Formula & Symmetry & Case & Functional & Remark & Ionization energy [eV] & experiment \\
\hline
K2PdCl6 & Fm-3m & (111) surface, 5.7 Å film & DFT (PBE) & - & 6.87 & - \\
gold thallium iodide (AuTlI$_4$) & No. 14 & 2D slab, 1 monolayer & rev-vdW-DF2 & - & 6.11 & - \\
GeSe (germanium selenide) & - & 2D slab & PBEsol+SOC & - & 4.60 & - \\
ordered In$_{0.5}$Al$_{0.5}$P(010) surface & No. 8 & t$_{film}$ = 10.0 Å & DFT (PBEsol) & - & 5.48 & - \\
ordered Sc$_{0.8}$In$_{0.2}$N(001) surface & No. 87 & t$_{film}$ = 4.5 Å & DFT (PBE) & - & 3.90 & - \\
α-tin monoxide & - & 2D slab, 2-layer slab & rev-vdW-DF2 & - & 4.77 & SnO (P4/nmm): ionisation energy 4.65 eV (film, p-type, measured in air, photoelectron spectroscopy in air) \\
LiGaS$_2$ (lithium thiogallate) & No. 164 & (10$\bar{1}$0) surface plane, t$_{film}$ = 15.3 Å & PBE+D3(BJ) & - & 6.24 & - \\
ordered CdS$_{0.8}$Se$_{0.2}$(11$\bar{2}$0) surface & No. 160 & t$_{film}$ = 6.3 Å & r2SCAN meta-GGA & - & 6.05 & - \\
hafnium tin oxide (HfSnO$_4$) & No. 65 & (100) surface plane, t$_{film}$ = 10.2 Å & MS2 & - & 7.37 & - \\
sodium platinum hydride (Na$_2$PtH$_6$) & No. 225 & (110) surface plane, t$_{film}$ = 10.2 Å & r2SCAN meta-GGA & - & 6.51 & - \\
SnGeO4 & Cmmm & (010) surface, 13.3 Å film & DFT (PBE) & - & 7.43 & - \\
ilmenite CdSnO3 & R-3 & (0001) surface, 5.0 Å film & DFT (PBEsol) & - & 6.13 & - \\
SnO$_2$ (tin dioxide) & No. 186 & 2D slab, 2-layer slab & r2SCAN+D3(BJ) & doubtful & 8.68 & SnO2 (P42/mnm): ionisation energy 8.6 eV \\
Ti$_2$N$_2$O(110) surface & No. 36 & t$_{film}$ = 20.8 Å & DFT (PBE) & doubtful: the cells may differ in a second way, such as a distortion that only some of them made, so their differences needn't come from the stated change & 3.79 & - \\
baddeleyite-type hafnium oxide(001) surface & - & t$_{film}$ = 10.5 Å & r2SCAN meta-GGA & - & 7.48 & - \\
WO2 & P63/mmc & sheet, 4 layers & rev-vdW-DF2 & - & 6.40 & - \\
nadorite (PbSbO$_2$Cl) & - & (100) surface plane, t$_{film}$ = 5.7 Å & r2SCAN+rVV10 & - & 6.50 & - \\
cesium lithium vanadium sulfide (Cs$_2$LiVS$_4$) & No. 70 & (100) surface plane, t$_{film}$ = 4.4 Å & revPBE & - & 3.62 & - \\
MgZnSe2 & R3m & (11-20) surface, 6.1 Å film & DFT-LDA & - & 5.97 & - \\
sinoite (disilicon dinitride oxide) & - & (010) surface plane, t$_{film}$ = 11.1 Å & DFT (PBE) & - & 6.57 & - \\
ordered Si$_{0.5}$Ge$_{0.5}$C(100) surface & No. 115 & H-terminated 11.0 Å slab & SCAN & - & 4.83 & - \\
cadmium manganese chloride (CdMnCl$_4$) & No. 10 & 2D slab, 1 monolayer & DFT-LDA & - & 6.47 & - \\
Sn4GeSeTe4 & R3m & (11-20) surface, 4.3 Å film & r2SCAN meta-GGA & - & 4.91 & - \\
strontium phosphide (Sr$_3$P$_4$) & No. 43 & (010) surface plane, t$_{film}$ = 12.9 Å & r2SCAN meta-GGA & - & 3.33 & - \\